DFT results

vdW-DF-C09 gives KRbMn2O3 in R-3m (remark: not the ground state) an electronic density of states near the Fermi level (within about 0.2 eV) of 0.539 states/eV per atom, a near-EF spin polarization of -13.85 % and a max. atomic spin moment ms of 3.658 μB. r2SCAN meta-GGA predicts that K2IrMoO6 in P4/mmm has an electronic density of states near the Fermi level (within about 0.2 eV) of 0.236 states/eV per atom, a near-EF spin polarization of -14.03 % and a max. atomic spin moment ms of 0.419 μB. LDA (VWN) predicts that Ti2NbN3 in P-3m1 (+1.5% axial strain in the [0001] direction) has an electronic density of states near the Fermi level (within about 0.2 eV) of 0.452 states/eV per atom. DFT (PBE) gives ordered W0.5Mo0.5Ru3 in P-6m2 (-0.75% axial strain in the [1-100] direction) an electronic density of states near the Fermi level (within about 0.2 eV) of 1.041 states/eV per atom, a ΔE vs. the undeformed cell of 1.156 meV per atom and a uniaxial stress (+ tensile, − compressive) of -3.349 GPa. RPBE+D3+SOC predicts that Li2Ag4ZnPb in R-3m ((0001) biaxial strain, ε = -2.4%) has an electronic density of states near the Fermi level (within about 0.2 eV) of 0.282 states/eV per atom. SCAN predicts that epsilon-dititanium nitride in P4_2/mnm ((001) biaxial strain, ε = +0.5%) has an electronic density of states near the Fermi level (within about 0.2 eV) of 0.465 states/eV per atom. DFT (PBEsol) predicts that AuCo2Sn in P-6m2 has an electronic density of states near the Fermi level (within about 0.2 eV) of 1.132 states/eV per atom, an average electron speed at the Fermi level of 2.429 10⁵ m/s, a near-EF spin polarization of -61.60 % and a max. atomic spin moment ms of 1.241 μB. DFT (PBE) gives a 2D sheet of Fe2SbPSe6 an electronic density of states near the Fermi level (within about 0.2 eV) of 0.829 states/eV per atom, a near-EF spin polarization of -88.71 % and a max. atomic spin moment ms of 0.917 μB. SCAN gives GaB3N2As2 in P3m1 an electronic density of states near the Fermi level (within about 0.2 eV) of 0.126 states/eV per atom. PBE+D3(BJ) predicts that In2SbBi in P4mm (+2.25% uniaxial strain along [100]) has an electronic density of states near the Fermi level (within about 0.2 eV) of 0.297 states/eV per atom, an average electron speed at the Fermi level of 6.338 10⁵ m/s, a ΔE vs. the undeformed cell of 2.328 meV per atom and a uniaxial stress (+ tensile, − compressive) of 1.056 GPa. r2SCAN meta-GGA gives SrGaAl2Si in P-3m1 (+2% uniaxial strain along [1-100], other dimensions held) an electronic density of states near the Fermi level (within about 0.2 eV) of 0.312 states/eV per atom, a ΔE vs. the undeformed cell of 2.987 meV per atom and a uniaxial stress (+ tensile, − compressive) of 1.978 GPa. rev-vdW-DF2 predicts that Ge2InSbTe5 in P3m1 (+0.5% axial strain in the [11-20] direction) has an electronic density of states near the Fermi level (within about 0.2 eV) of 0.333 states/eV per atom, a ΔE vs. the undeformed cell of 0.085 meV per atom and a uniaxial stress (+ tensile, − compressive) of 0.199 GPa. DFT (PBEsol) predicts that ordered Zr0.2Ti0.8N in Immm has an electronic density of states near the Fermi level (within about 0.2 eV) of 0.393 states/eV per atom. DFT (PBEsol) gives PtNi3SiGe3 in Pm (lattice parameters set to CoNi3SiGe3 values) an electronic density of states near the Fermi level (within about 0.2 eV) of 0.296 states/eV per atom. vdW-DF-cx predicts that C15 CaAl2 (at p = 1 GPa) has an electronic density of states near the Fermi level (within about 0.2 eV) of 0.469 states/eV per atom. DFT (PBE) gives MoW5 in Cmmm an electronic density of states near the Fermi level (within about 0.2 eV) of 0.491 states/eV per atom.